Simulation summary

## tetragonal Mg4NbRh5 (P4/mmm)
PET-OMAD-S (machine-learned potential) results
V/N: 15 Å^3/atom

## V5Al3 (I-4m2), (100) surface, 9.2 Å film
HSE06 hybrid DFT results
electronic DOS in a window of about ±0.2 eV centered on the Fermi energy: 0.500 states/eV per atom